Computed values

When cubic Au1 P1 Sr2 in Fm-3m, cubic is calculated with SOGGA, the bulk modulus K is 52 GPa.
We ran HSE06 on orthorhombic Al1 Hf5 in Cmmm, orthorhombic and found that its bulk modulus K is 104 GPa.
When tetragonal Ba3 F1 In1 O4 in I4/mcm, tetragonal is calculated with PBEsol, the bulk modulus K is 75 GPa.
We ran PBEsol on monoclinic Br4 Cl2 Cs1 Sb1 Zn1 in C2, monoclinic and found that its bulk modulus K is 14 GPa.
When triclinic Bi2 O8 S1 Sb4 in P-1, triclinic is calculated with r2SCAN, the bulk modulus K is 15 GPa.
When NaLa2RbTe4 in P2/m is calculated with PBEsol, the bulk modulus K is 27 GPa.
When tetragonal As1 Fe8 Sb3 in I4mm, tetragonal is calculated with PBEsol, the bulk modulus K is 96 GPa.
When tetragonal Cd2 Ge1 N4 Si1 in I-4, tetragonal is calculated with PBEsol, the bulk modulus K is 174 GPa.
When hexagonal Ge5 Si1 in P6_3mc, hexagonal is calculated with PET-OMAD-S (machine-learned potential), the bulk modulus K is 70 GPa.
When tetragonal Al1 B4 P4 Sb1 in I-4, tetragonal is calculated with r2SCAN, the bulk modulus K is 134 GPa.
When TiV3C2N2 in I4/mmm is calculated with PET-MAD-S 1.6 (machine-learned potential), the bulk modulus K is 250 GPa.
We ran Stillinger-Weber (force field) on trigonal Cd6 S1 Se1 Te4 in P3m1, trigonal and found that its bulk modulus K is 47 GPa.
When monoclinic La5 Nb2 O12 in C2/m, monoclinic is calculated with PBEsol, the bulk modulus K is 143 GPa.
When CuAlSeS in Pm is calculated with PBEsol, the bulk modulus K is 14 GPa.
We ran SevenNet-l3i5 (machine-learned potential) on Hf2Ta3Rh in R-3m and found that its bulk modulus K is 160 GPa.
When monoclinic Cr5 Ti1 in C2/m, monoclinic is calculated with MACE-MPA-0 (machine-learned potential), the bulk modulus K is 188 GPa.
We ran CHGNet 0.3.0+D3(BJ) (machine-learned potential) on trigonal Co1 O2 Se2 Sr2 Zn1 in P3m1, trigonal (remark: not the ground state) and found that its bulk modulus K is 56 GPa.
We ran HSE06 on monoclinic Ga3 In1 P2 Sb2 in Pm, monoclinic and found that its bulk modulus K is 62 GPa.
We ran r2SCAN+D3(BJ) on monoclinic Mg3 S1 Te2 in Cm, monoclinic and found that its bulk modulus K is 22 GPa.
When tetragonal Mo1 Pd3 in I4/mmm, tetragonal is calculated with PBEsol, the bulk modulus K is 244 GPa.
We ran N12 on Hf2Sn2SeS in P4mm and found that its bulk modulus K is 113 GPa.
When orthorhombic Re1 Rh2 in Immm, orthorhombic is calculated with PBEsol, the bulk modulus K is 339 GPa.
We ran PBEsol on Sc3Ag2Ir in P-3m1 and found that its bulk modulus K is 118 GPa.
When RbPtO6I in P312 is calculated with SevenNet-0 (machine-learned potential), the bulk modulus K is 46 GPa.